TM gives Laves phase Mg2Cu3Si (remark: doubtful: it includes the strain energy of another functional's geometry) an E_form of -0.25 eV/atom.
SevenNet-l3i5 (machine-learned potential) predicts that Sc3Pd2Cu intermetallic (space group P4/mmm, No. 123) has an E_form of -0.71 eV/atom.
AM05 gives Ba5Mg4In4 intermetallic (space group C2/m, No. 12) (remark: doubtful: it includes the strain energy of another functional's geometry) an E_form of -0.32 eV/atom.
PBEsol predicts that strontium tantalum titanium oxide (Sr3Ta2TiO9) (space group P-3m1, No. 164) has an E_form of -3.10 eV/atom.
MACE-MPA-0 (machine-learned potential) gives Ba2Sr4Te5S (space group P-1, No. 2) an E_form of -1.81 eV/atom.
r2SCAN+rVV10 gives Ge6SSeTe4 (space group P3m1, No. 156) an E_form of -0.08 eV/atom.
r2SCAN+SOC predicts that RbGaP (space group C2/m) has an E_form of -0.50 eV/atom.
BLYP gives Pb5SSe3Te (space group I4mm) (remark: doubtful: it includes the strain energy of another functional's geometry) an E_form of -0.54 eV/atom.
HSE06+D3(BJ) predicts that tantalum diselenide (TaSe2) (space group Cmce, No. 64) (remark: doubtful: it includes the strain energy of another functional's geometry) has an E_form of -0.87 eV/atom.
PBEsol gives SrCa3Ir2Rh6 (space group R3m) an E_form of -0.33 eV/atom.
optB88-vdW predicts that scandium tin oxide (Sc3SnO) (space group P4/mbm, No. 127) (remark: doubtful: it includes the strain energy of another functional's geometry) has an E_form of -1.68 eV/atom.
HSE06 predicts that barium lead palladium oxide (Ba2PbPdO4) (space group I4/mmm, No. 139) (remark: doubtful: it includes the strain energy of another functional's geometry) has an E_form of -1.74 eV/atom.